Computed values

compound	case	theory	remark	result
Cu2O(100) with a bridging OH density of 5.6 nm⁻², as a model of the native oxide on Cu	reaction CoCp2 → Co(C5H5)* + C5H5* (CoCp2 = bis(cyclopentadienyl)cobalt), slab cell with a surface area of 1.43 nm²	r2SCAN+rVV10	this method missed its lab check on barriers; a higher saddle may lie on the way; a lower path may exist; a spin crossing wasn't calculated; its electronic state is in doubt	energy barrier with respect to the adsorbed state 1.88 eV; transition-state energy referenced to the reactants at infinite separation 1.08 eV
thermal ALD of Rh on Rh(111) from [RhCl(CO)2]2, then HCOOH	doses: 10 Pa for 2 s then 100 Pa for 10 s, with 5 s purges	a mean-field microkinetic model on r2SCAN+rVV10//rev-vdW-DF2 (worse than guessing on published processes)	this model missed its lab check; the model has no sink for the precursor's carbon, so any that stays limits growth; the slab's lower magnetic state isn't used; no growth of Rh; that may be false, as this functional puts deposition too far uphill; not yet steady	net Rh GPC at 100 °C 0.00 atoms/nm²
low-density amorphous InGaZnO4 (5.24 g/cm³)	O atom (bonded to 2 In and 1 Ga; 3.12 Å from the defect) at an O vacancy (charge 0; the missing O was bonded to 1 Ga and 2 Zn; nearest metals Zn at 1.4 Å, Zn at 1.6 Å, Ga at 1.6 Å, Zn at 3.5 Å and Ga at 3.6 Å)	r2SCAN	such values missed their lab check; a learned potential made the glass	¹⁷O NMR quadrupolar coupling parameter C_Q 4.74 MHz; asymmetry parameter of the nuclear quadrupole interaction 0.46
Al(N(CH3)2)(C2H5)2 on the Al-terminated Al3Ti(110) surface	-	rev-vdW-DF2	some starts fell apart, so it may be short-lived	ΔE_ZPE upon adsorption 0.02 eV; net Bader charge of the adsorbate -0.51 e; adsorption-induced work function shift Δφ for a surface area of 1.4 nm² per adsorbate -0.31 eV; maximum harmonic vibrational wavenumber of the adsorbate 2996 cm⁻¹
Ru(C2H5)* + H* → Ru* + C2H6* on Ru(0001)	-	rev-vdW-DF2	this method puts whole depositions too far uphill	reaction energy at infinite separation of the adsorbed species 0.40 eV
gaseous WO2(OH)(OtBu)⁺	doublet, cation of: (tert-butoxo)(hydroxo)dioxotungsten	ωB97X-D3(BJ)	-	ZPE 3.897 eV
initially bare NiSi(010) surface (Pnma, shortest axis b) at an adsorbed F coverage of 10.6 nm⁻²	reaction F(g) → F(surface), A = 1.13 nm² per surface cell	rev-vdW-DF2//r2SCAN+rVV10	not checked against measurements; a rebuilt layer, which a real surface needn't reach; the starting surface has a lower form	mean energy change of the reaction on going from zero to this coverage -5.16 eV
amorphous Si3N4, surface groups: 4.3 NH2/nm² + 4.3 NH/nm²	tris(tert-butoxy)(hydroxy)silane adsorbed, slab cell with a surface area of 1.16 nm²	HSE06-D3(BJ)//r2SCAN+rVV10	not checked against measurements; crowded by its periodic images; one patch of a glass that a learned potential made; the slab has a lower form	adsorption energy for molecular (undissociated) adsorption, negative if favourable -1.58 eV
gas-phase dissociative ionization e⁻ + Zn(CH2SiMe3)Cl → ZnCl⁺ + CH2SiMe3 + 2 e⁻	-	r2SCAN-D4//ωB97X-D3(BJ)	not checked against measurements	thermochemical threshold at 0 K 12.19 eV
hydrogen-passivated Si0.5Ge0.5(100)-(2×1) surface with a single H on every dimer atom	reaction Ge-H* + aniline → Ge-NHPh* + H2, supercell area 1.22 nm², p_gas = 10 Pa	transition-state theory on HSE06-D3(BJ)//r2SCAN+rVV10	r2SCAN+rVV10 missed its lab check on sticking probabilities; from a constrained structure, not a true saddle; one random arrangement of the alloy; with estimated vibrations	decadic logarithm of the rate coefficient in s⁻¹ for reaction out of the adsorbed state at 250 °C -8.2
reaction Al(EtCp)I* → AlI* + (EtCp)* on Al/Co-terminated CoAl(110)	-	r2SCAN+rVV10//rev-vdW-DF2	this method puts whole depositions too far uphill; the slab's lower magnetic state isn't used	reaction energy at infinite separation of the adsorbed species 0.23 eV
Si2H6 adsorbed on the Si-terminated C54-TiSi2(111) surface precovered with 8.8 Si atoms/nm²	lateral cell area: 1.36 nm²	optB88-vdW//rev-vdW-DF2	the same calculation in rev-vdW-DF2 missed its lab check on clean surfaces	binding energy to the surface (negative if bound) -0.45 eV
vapor-phase Mo(C6H6)(CO)3 splitting into neutral Mo(C6H6)(CO)2 and CO fragments	-	B2GP-PLYP-D3(BJ)//ωB97X-D3(BJ)	not checked against measurements	bond cleavage energy at 0 K 2.34 eV
amorphous SiO2 with a surface OH concentration of 4.1 per nm²	reaction O-H* + (O)2WF4* → (O)3WF3* + HF (later ligand exchange; following O-H* + WF6 → O-WF5* + HF and then O-H* + O-WF5* → (O)2WF4* + HF; the grafted W is bonded to two O of the surface), lateral cell area of 1.45 nm²	rev-vdW-DF2//r2SCAN+rVV10	r2SCAN+rVV10 missed its lab check on barriers; a higher saddle may lie on the way; may be largely strain; one patch of a glass that a learned potential made	forward reaction barrier, E_a,fwd 2.04 eV; reverse barrier from the adsorbed products 0.08 eV
antipolar o-ZrO2 (Pbca) doped with 3.12 cat.% Ga and with F on 1.56% of the anion sites	stress-free, Zr31GaO63F SQS supercell, one configuration	PBEsol	not checked against measurements	computed band-gap energy (counting any defect levels) 3.7 eV
pyrrole adsorbed on bare Cu(111)	coverage 1.14 per nm², intact	vdW-DF2	the same calculation in r2SCAN+rVV10 missed its lab check	ΔE_ads (negative means binding) -0.47 eV